Calculated properties

With PBEsol on r²SCAN geometries, we obtain for an extra Sn atom in amorphous ZrO2 (charge +1, Fermi level at mid-gap, mean over cells' lowest sites) (remark: not checked against measurements; a learned potential made the glass; charge or spin leaves the guest in some cells) an insertion energy relative to bulk Sn of 1.15 eV and a solution energy relative to an isolated Sn atom of -2.41 eV. With r²SCAN+rVV10 on rescaled r²SCAN geometries, we obtain for Cl at a vacancy trap on the P sublattice of MoP [P-6m2, No. 187] (Cl next to 6 Mo and 2 P, including the vacancy's formation, Cl taken from Cl2 gas, removed P referred to the pure element) (remark: not checked against measurements) a dissolution energy neglecting zero-point vibrations of 2.91 eV and a ZPE-corrected solution energy (ZPE from r2SCAN) of 2.94 eV. With PBE0-D3(BJ) on r²SCAN+rVV10 geometries, we obtain for one Ne atom in a-La2Si2O7 (at one cell's lowest site, centred 2.91 Å from the nearest atom of the undisturbed glass, closest contact Ne to O 2.92 Å) (remark: not checked against measurements; a learned potential made the glass; a structure isn't fully relaxed) an insertion energy (from the gas phase, negative when bound) of -0.07 eV. Calculations on an additional molybdenum atom in the amorphous Y2O3 matrix (charge +1, Fermi level at mid-gap, mean over cells' lowest sites) with HSE06 on r²SCAN geometries (remark: not checked against measurements; a learned potential made the glass; the glass settled further in some cells) yield a solution energy relative to an isolated Mo atom of -3.19 eV. Calculations on Ge on Si's site in Ni2Si [Pnma] (rich limits set by the pure elements or spontaneous vacancies, ignoring other compounds) with r²SCAN (remark: not checked against measurements) yield a heat of solution of bulk germanium at the Ni-rich limit of -0.71 eV and a heat of solution of bulk germanium at the Si-rich limit of 0.87 eV. Calculations on an iridium atom occupying a tantalum lattice site in TaN [P-6m2, No. 187] with r²SCAN (remark: not checked against measurements; may not be converged with the cell's size) yield a solution energy of Ir relative to bulk Ir and bulk Ta of 5.08 eV. Calculations on a rhodium atom occupying a niobium lattice site in NbAl3 [I4/mmm, No. 139] with r²SCAN (remark: not checked against measurements) yield a solution energy of Rh relative to bulk Rh and bulk Nb of 0.26 eV. With PBEsol on r²SCAN geometries, we obtain for an extra Y atom in amorphous Ni50Ta50 (relaxed from the largest voids, mean over sites) (remark: not checked against measurements; a learned potential made the glass) an insertion energy relative to bulk Y of 1.55 eV. With r²SCAN, we obtain for an additional iridium atom in the amorphous Ga2O3 matrix (charge +1, Fermi level at mid-gap, mean over cells' lowest sites) (remark: not checked against measurements; a learned potential made the glass) an insertion energy relative to bulk Ir of 1.60 eV and a solution energy relative to an isolated Ir atom of -5.50 eV. With HSE06 on r²SCAN geometries, we obtain for an additional rhodium atom in the amorphous TiSi2O6 matrix (charge +2, Fermi level at mid-gap, mean over cells' lowest sites) (remark: not checked against measurements; a learned potential made the glass) a solution energy relative to an isolated Rh atom of -2.64 eV. Calculations on carbon in an interstitial position in TaB2 [P6/mmm, No. 191] (most stable site, C taken from diamond) with PBEsol on rescaled r²SCAN geometries (remark: not checked against measurements; the real crystal is probably full of vacancies, unlike this ideal one) yield a dissolution energy neglecting zero-point vibrations of 5.71 eV. With RPBE on rescaled r²SCAN geometries, we obtain for iodine in an interstitial position in RhAl [Pm-3m, No. 221] (most stable site, I next to 2 Al and 4 Rh, host Al displaced off the lattice sites, I taken from HI with release of H2) (remark: not checked against measurements; the small cell strains the interstitial, raising its energy) a dissolution energy neglecting zero-point vibrations of 11.47 eV and a ZPE-corrected solution energy (ZPE from r2SCAN) of 11.51 eV. Calculations on an iron atom occupying a silicon lattice site in Ti5Si3 [P63/mcm, No. 193] with RPBE on r²SCAN geometries (remark: not checked against measurements) yield a solution energy of Fe relative to bulk Fe and bulk Si of 2.19 eV. With PBEsol on r²SCAN geometries, we obtain for an antimony atom occupying a ruthenium lattice site in Ru2Al3 [I4/mmm, No. 139] (remark: not checked against measurements) a solution energy of Sb relative to bulk Sb and bulk Ru of 2.96 eV. With RPBE on r²SCAN geometries, we obtain for a potassium atom occupying a titanium lattice site in TiB2 [P6/mmm, No. 191] (rich limits set by the pure elements or spontaneous vacancies, ignoring other compounds) (remark: not checked against measurements; may not be converged with the cell's size) a heat of solution of bulk potassium at the Ti-rich limit of 9.47 eV and a heat of solution of bulk potassium at the B-rich limit of 6.37 eV. Calculations on an extra Be atom in organosilicate glass (SiCOH) with CH2 as a quarter of its bridges (charge +2, Fermi level at mid-gap, mean over cells' lowest sites) with DD-PBE0 on r²SCAN geometries (remark: not checked against measurements; the glass is a bond-switching model) yield a solution energy relative to an isolated Be atom of -2.29 eV. Calculations on interstitial Re in HfB2 [P6/mmm] with RPBE on r²SCAN geometries (remark: not checked against measurements; may not be converged with the cell's size; it pushes an atom of B off its site) yield a heat of solution of Re from bulk rhenium of 11.37 eV. Calculations on an additional tin atom in the amorphous LaAlO3 matrix (charge +3, Fermi level at mid-gap, mean over cells' lowest sites) with r²SCAN (remark: not checked against measurements; a learned potential made the glass) yield an insertion energy relative to bulk Sn of 1.82 eV and a solution energy relative to an isolated Sn atom of -1.30 eV. With RPBE on r²SCAN geometries, we obtain for Ca on Si's site in Mo3Si [Pm-3n] (remark: not checked against measurements) a solution energy of Ca relative to bulk Ca and bulk Si of 5.16 eV. Calculations on oxygen in an interstitial position in Ta5N6 [P63/mcm, No. 193] (most stable site, O taken from H2O with release of H2) with PBEsol on rescaled r²SCAN geometries (remark: not checked against measurements; the real crystal is probably full of vacancies, unlike this ideal one) yield a dissolution energy neglecting zero-point vibrations of 3.54 eV and a ZPE-corrected solution energy (ZPE from r2SCAN) of 3.35 eV. With RPBE on rescaled r²SCAN geometries, we obtain for chlorine in an interstitial position in Ti2AlN [P63/mmc, No. 194] (most stable site, Cl next to 2 Ti and 3 Al, Cl taken from HCl with release of H2) (remark: not checked against measurements) a dissolution energy neglecting zero-point vibrations of 3.25 eV and a ZPE-corrected solution energy (ZPE from r2SCAN) of 3.26 eV. With r²SCAN, we obtain for an extra Mg atom in borosilicate glass with four B to 15 Si (charge +1, Fermi level at mid-gap, mean over cells' lowest sites) (remark: not checked against measurements; the glass is a bond-switching model) an insertion energy relative to bulk Mg of 0.69 eV and a solution energy relative to an isolated Mg atom of -1.02 eV. With r²SCAN, we obtain for densified a-SiO2 with one extra Ni atom (charge +1, Fermi level at mid-gap, mean over cells' lowest sites) (remark: not checked against measurements; the glass is a bond-switching model) an insertion energy relative to bulk Ni of 2.40 eV and a solution energy relative to an isolated Ni atom of -2.19 eV. With r²SCAN, we obtain for bromine in an interstitial position in Al3Sc [Pm-3m, No. 221] (most stable site, Br takes a site of Al and pushes that atom out, Br next to 9 Al and 4 Sc, host Al displaced off the lattice sites, Br taken from Br2 gas) (remark: not checked against measurements) a dissolution energy neglecting zero-point vibrations of 4.23 eV and a solution energy E_sol including zero-point energy of 4.24 eV. With optB86b-vdW on r²SCAN geometries, we obtain for a palladium atom occupying a zirconium lattice site in ZrSi2 [Cmcm, No. 63] (remark: not checked against measurements) a solution energy of Pd relative to bulk Pd and bulk Zr of 2.59 eV. Calculations on a cadmium atom occupying a silicon lattice site in TiSi [Pnma, No. 62] with optB86b-vdW on r²SCAN geometries (remark: not checked against measurements) yield a solution energy of Cd relative to bulk Cd and bulk Si of 2.56 eV. With optB86b-vdW on r²SCAN geometries, we obtain for tin in an interstitial position in TiC [Fm-3m, No. 225] (remark: not checked against measurements; it pushes an atom of C off its site) a heat of solution of Sn from bulk tin of 9.25 eV. Calculations on one Kr atom in amorphous Sc2O3 (at one cell's lowest site, centred 0.98 Å from the nearest atom of the undisturbed glass, closest contact Kr to O 2.66 Å) with rev-vdW-DF2 on r²SCAN+rVV10 geometries (remark: not checked against measurements; a learned potential made the glass; bonds of the glass change) yield an insertion energy (from the gas phase, negative when bound) of 2.74 eV. With PBEsol on r²SCAN geometries, we obtain for Mg on Pt's site in PtAl2 [Fm-3m] (remark: not checked against measurements) a solution energy of Mg relative to bulk Mg and bulk Pt of 3.89 eV. Calculations on a palladium atom occupying a niobium lattice site in NbB2 [P6/mmm, No. 191] with RPBE on r²SCAN geometries (remark: not checked against measurements) yield a solution energy of Pd relative to bulk Pd and bulk Nb of 2.86 eV. Calculations on Y on Mo's site in MoSi2 [I4/mmm] (rich limits set by the pure elements or spontaneous vacancies, ignoring other compounds) with PBEsol on r²SCAN geometries (remark: not checked against measurements; may not be converged with the cell's size) yield a heat of solution of bulk yttrium at the Mo-rich limit of 3.37 eV and a heat of solution of bulk yttrium at the Si-rich limit of 1.57 eV. Calculations on an antimony atom occupying a palladium lattice site in Pd2Si [P-62m, No. 189] (the lowest of the inequivalent sites) with RPBE on r²SCAN geometries (remark: not checked against measurements) yield a solution energy of Sb relative to bulk Sb and bulk Pd of 1.73 eV.